Calculated properties

[DFT (r2SCAN)] iron(III) oxide(0001) surface (R-3c), 4.4 Å film: net magnetic moment = 1.20 μB/atom
[SevenNet-l3i5 (machine-learned potential)] Y2Sc3N5 (C2/m): formation energy = -1.81 eV/atom
[DFT-PBEsol] TiAl2N3(010) surface (Pmmn), 6.1 Å film: density of states within about 0.2 eV of the Fermi level = 0.166 states/eV per atom
[DFT-PBEsol] GeSi3O8 (C2/m), neutral V_Si center (site 2 of 2), 36-atom cell (remark: doubtful: the moment doesn't fit the electron count, so bands are partly filled on this k-mesh): net spin moment of the cell = 3.163 μB, largest spin moment on one atom = 0.316 μB
[RPBE] GaAlPSb (R3m), neutral Ga_Al center, 28-atom cell: density of states within about 0.4 eV of the Fermi level = 0.045 states/eV per atom
[DFT (r2SCAN)] Cd9Zn2HgS12 (Cm): mean electron effective mass = 0.16 m_e
[HSEsol] LaSi2NbO8(100) surface (I-4m2), 6.9 Å film: calculated smallest direct gap = 4.136 eV
[hybrid DFT (HSE06)] KCaCO3F (P-6m2), (11-20) surface, 7.7 Å film: electron affinity = 1.60 eV
[DFT-PBE] Ta4Nb2CN5 (Pm): lattice constant a = 5.235 Å, lattice constant b = 2.923 Å, lattice constant c = 9.139 Å, density = 11.77 g/cm³, mean distance to the nearest neighbour = 2.093 Å, β of the conventional cell = 90.04 °
[hybrid DFT (HSE06)] platinum diselenide, ultrathin sheet: ionization energy = 6.15 eV
[DFT (LDA)] GeSb2Se4 (R3m) (remark: doubtful): calculated smallest direct gap = 0.388 eV
[PET-OMat-S (machine-learned potential)] RhCo(11-20) surface (P-6m2), 5.2 Å film: surface energy = 2.40 J/m2
[DFT (r2SCAN)] ZrGe2Si3O12 (P1): mean electron effective mass = 0.59 m_e
[DFT (LDA)] Sb2S3 (P-3m1), sheet, 1 layer: electron affinity = 5.29 eV
[DFT (r2SCAN)] InGaBi2(11-20) surface (R-3m), 8.5 Å film: work function = 4.30 eV
[DFT-PBEsol] Si5C3Ge2(100) surface (C2), 11.4 Å film: electron affinity = 4.29 eV